When H interstitial defect in amorphous InGaZnO₄, cooling rate = 270 K/ps (168-atom supercell, sample 3) is calculated with HSE06 + transition-state theory with r2SCAN prefactors (remark: a learned potential made the glass; the activation energy is too high, to judge by measurements), the diffusion activation energy of the defect (charge state +1, 100–400 °C) is 1.58 eV and the log₁₀(D₀ / cm² s⁻¹) for charge state +1, 100–400 °C is -1.2.

When an N atom (in C6H19GaN3; bonded to 2 C and Ga) of reacted Ga(NMe2)3 (turned into C6H19GaN3 (with H from the slab, on O)) on α-cristobalite SiO₂ (101) with silanol number αOH = 4.9 nm⁻² (single silanols) (surface coverage 0.61 nm⁻²) is calculated with PBEsol ΔSCF on r2SCAN+rVV10 geometries (remark: its lab check passed, but had no case like this; other products may be lower), the nitrogen 1s ionisation energy referred to the adsorbate-free surface's vacuum level after calibration against a single measured line is 403.69 eV.